Calculated properties

When BrCl2CsGe (#8) is calculated with GGA-PBE, the enthalpy of mixing ΔH_mix from the R3m end members CsGeCl3 and CsGeBr3 is 1.249 meV atom⁻¹.